* BaCuBiS3 in P21/m, +1.5% uniaxial strain along [010]: GGA-PBEsol (remark: doubtful) hole mass (harmonic mean over directions) 1.507 m_e
* In3Al4As4P3 in R3m: HSE (remark: doubtful: it includes the strain energy of another functional's geometry) formation energy -0.50 eV per atom